DFT results

compound; symmetry; method; remark; result
CsScTe2; #15; GAM; -; hole effective mass (harmonic mean over directions) 1.168 mₑ
IrKS2; #160; SCAN; -; hole effective mass (harmonic mean over directions) 0.950 mₑ
ordered Mg0.25Zn0.75Se0.5Te0.5; #5; LDA+U; -; hole effective mass (harmonic mean over directions) 0.303 mₑ
InO7Si2Y; #5; r2SCAN meta-GGA; -; "hole effective mass (harmonic mean over directions) 2.506 mₑ; Γ-point frequency of the computational cell's topmost phonon branch 1078 cm⁻¹"
SrMg4S2O3; Cm; DFT-LDA; doubtful; hole effective mass (harmonic mean over directions) 0.926 mₑ
Cd5MgS2Te4; #156; TM; -; hole effective mass (harmonic mean over directions) 0.285 mₑ
FeGa2; #70; r2SCAN+rVV10; -; hole effective mass (harmonic mean over directions) 0.240 mₑ
AlBa2O5Sc; #74; r2SCAN meta-GGA; doubtful; hole effective mass (harmonic mean over directions) 0.929 mₑ
ordered Hg0.6Zn0.4S; #44; DFT (PBEsol); doubtful: the gap is so narrow that the bands may be inverted; hole effective mass (harmonic mean over directions) 0.103 mₑ
YScCu2O2S2; P4mm; r2SCAN+D3(BJ)-ATM; -; hole effective mass (harmonic mean over directions) 0.879 mₑ
ordered Sc0.375In0.375Al0.125Ga0.125N; #10; MS-PBEl; doubtful; hole effective mass (harmonic mean over directions) 0.523 mₑ
Ca2LaO6Ta; #12; DFT (PBEsol); -; "hole effective mass (harmonic mean over directions) 2.207 mₑ; Voigt–Reuss–Hill shear modulus 52.27 GPa; VRH Young's modulus 139.3 GPa; ν_VRH 0.333; longitudinal wave speed c_L in a polycrystal 5.978 km s⁻¹"